First-principles data

Sr3PBr3 (Pm-3m) by DFT (PBEsol) -> CBM effective mass 0.38 m_0
Na2InI3 (Immm) by DFT (PBEsol) (remark: doubtful) -> CBM effective mass 0.37 m_0
CsYRuH6 (F-43m) by r2SCAN meta-GGA (remark: doubtful) -> CBM effective mass 1.73 m_0
AlGaSSe2 (Cc) by DFT-LDA (remark: doubtful) -> CBM effective mass 0.26 m_0
KRb3BrCl3F4 (Amm2) by DFT (PBEsol) -> CBM effective mass 1.29 m_0
RbNaCdSe2 (I-4m2) by EV93 -> CBM effective mass 0.24 m_0
Al4SeS3H4 (P1) by r2SCAN+D3(BJ) (remark: doubtful) -> CBM effective mass 0.78 m_0
Cs2ZnGeCl6 (Fm-3m) by r2SCAN meta-GGA (remark: doubtful: the cell's symmetry or starting geometry may have kept it from a lower structure) -> CBM effective mass 0.32 m_0
ScAuTe2 (R-3m) by LAK -> CBM effective mass 0.27 m_0
CsLi3Br4 (Pm-3m) by DFT-LDA -> CBM effective mass 0.37 m_0
Cs3WO3F3 (R3) by DFT-LDA (remark: doubtful) -> CBM effective mass 3.16 m_0
Na2ZnGeS3Te (Cm) by HSE06 hybrid DFT -> CBM effective mass 0.25 m_0